Computed values

At the the learned potential PET-MAD, at its own relaxed structure and not DFT's level, GaBaAgSe3 (Cmc2_1, #36) shows a mean atomic volume of the MLFF-optimized structure of 26.48 A^3/atom, a MLIP formation energy (MLIP-relaxed structures) of -1.082 eV/atom and a formation energy with respect to competing phases, with relaxations and energies from the same ML interatomic potential of 115 meV/atom.
At the r²SCAN+rVV10 level, WNbS5 (P6_3mc, #186) shows a formation energy from the elements of -0.7 eV/atom.